Computed values

According to HSE06+D3(BJ), Nb4C2SeSTe2 (Cm) (+1.5% biaxial strain in the (100) plane) has an average DOS within approximately ±0.2 eV of the Fermi level of 0.121 states/eV per atom, a strain energy of 7.273 meV atom⁻¹ and a half-trace of the in-plane stress tensor (compression negative) of 4.609 GPa.

At the HSE12s level, thallium gallium telluride (P3m1) shows a theoretical Eg (direct) of 0.331 eV.

According to MS-B86bl, Y4NS3 (Cmmm) has an atomic volume of 19.7 Å^3/atom.

According to DFT-PBEsol, HgZn3TeSe3 (Pm) (remark: doubtful) has a hole effective mass (harmonic mean over directions) of 0.117 m_e.

According to DFT-HSE06, V3Re (Cmmm) has an average DOS within approximately ±0.4 eV of the Fermi level of 0.710 states/eV per atom.

According to PET-MAD-S 1.6 (machine-learned potential), C2NbMo3 (P-3m1) has a bulk modulus B0 of 248 GPa.

At the SevenNet-0 (machine-learned potential) level, SrZnTeO5 (C2/c) (remark: doubtful: the cell is unstable against strain in DFT) shows a bulk modulus B0 of 85 GPa.

According to DFT-r2SCAN, TaV3CN (Cm) (remark: doubtful: the cells may differ in a second way, such as a distortion that only some of them made, so their differences needn't come from the stated change) has an intrinsic resistivity at 300 K of 25.1 μΩ·cm.